Os (osmium) (space group No. 194), isolated 1.08 nm thick (0001) slab, slab of 5 atomic layers, ordered Cl adlayer (7.7 atoms/nm²) on the top surface, 300 K, transport along [1-100] by PBEsol + non-self-consistent spin-orbit coupling on rescaled r²SCAN geometries (remark: not checked against measurements; the adsorbed atoms are so close that they probably repel and overlap) → Sharvin conductance per unit width with E_F shifted by -0.2 eV 15.5 G₀/nm, Sharvin conductance per unit width with E_F shifted by -0.1 eV 15.7 G₀/nm, Sharvin conductance per unit width with E_F shifted by +0.1 eV 16.8 G₀/nm, Sharvin conductance per unit width with E_F shifted by +0.2 eV 17.6 G₀/nm